Computed values

LaMn2Ge2N (Cmmm), -1% biaxial strain in the (001) plane
functional: PBEsol
net magnetic moment: 0.0 μB/atom

InAl5As3P3 (P3m1), -1% biaxial strain in the (0001) plane
functional: GFN1-xTB (tight binding)
remark: without LO-TO splitting
highest zone-center phonon frequency: 431 cm-1